Simulation summary

DFT-PBEsol predicts that BaCaZr2O6 [Pm] has an E_f of -3.34 eV/atom.
Experimentally, PbTiO3 (distorted CaTiO3 type, P4mm) has a formation enthalpy of -286.5 kcal/mol, or -2.485 eV/atom (298 K). TPSS gives cubic PbTiO3 [Pm-3m] (remark: doubtful: it includes the strain energy of another functional's geometry) an E_f of -2.36 eV/atom.
SevenNet-l3i5 (machine-learned potential) gives HfTe2 [Fd-3m] an E_f of -0.81 eV/atom.
DFT (LDA) predicts that GeSSe [Pc] (remark: doubtful: it includes the strain energy of another functional's geometry) has an E_f of -0.29 eV/atom.
DFT-r2SCAN gives SnGeSb4Te8 [P2/m] an E_f of 0.00 eV/atom.
DFT (LDA) gives V2Mo2O11 [R-3m] (remark: doubtful: it includes the strain energy of another functional's geometry) an E_f of -2.32 eV/atom.
DFT-r2SCAN gives TaCrAlC [P6_3mc] an E_f of -0.29 eV/atom.
DFT-PBEsol predicts that HfNbTi2O8 [C2/m] has an E_f of -3.13 eV/atom.
In experiments on GeSb2Te4 (phase not stated), the formation enthalpy is -92 kJ/mol. DFT (LDA) predicts that GeSb2Te4 [I-4m2] has an E_f of 0.03 eV/atom.
DFT-r2SCAN gives VSnS3Se [P3m1] (remark: doubtful: it includes the strain energy of another functional's geometry) an E_f of -0.67 eV/atom.
DFT-PBEsol gives TiBiFe2O6 [R3] an E_f of -1.74 eV/atom.
SevenNet-0 (machine-learned potential) gives MgHgSeTe [R3m] an E_f of -0.63 eV/atom.
DFT-PBE predicts that WMoO6 [C2/m] has an E_f of -1.98 eV/atom.
DFT (LDA) gives PtNiGeSi [Pm] (remark: doubtful: it includes the strain energy of another functional's geometry) an E_f of -0.54 eV/atom.
rVV10 gives GeSc3SbS7 [P3m1] an E_f of -1.39 eV/atom.
In the lab, BiI (C2/m) shows a formation enthalpy of -13.33 kcal/mol (298 K). r2SCAN+D3(BJ) predicts that BiI [F-43m] (remark: doubtful: it includes the strain energy of another functional's geometry) has an E_f of 0.53 eV/atom.
DFT-PBE gives ordered In0.8Ga0.2Sb [Cm] an E_f of -0.13 eV/atom.
SevenNet-l3i5 (machine-learned potential) gives V2CrN3 [Immm] an E_f of -0.85 eV/atom.
PET-OMAD-S (machine-learned potential) gives Sc2CH2 [I-4m2] an E_f of -0.22 eV/atom.
DFT-PBE gives Ga3PAs2 [P3m1] an E_f of -0.36 eV/atom.
DFT-PBE predicts that AuCu5Sn6 [C2/m] has an E_f of -0.05 eV/atom.
WC gives BiNbO4 [Cmmm] (remark: doubtful: it includes the strain energy of another functional's geometry) an E_f of -2.02 eV/atom.
DFT-PBEsol predicts that RbLaGe2O6 [P4/mmm] has an E_f of -2.16 eV/atom.
PBE+D3(BJ) gives Zr2P3I3 [Pm] an E_f of -0.65 eV/atom.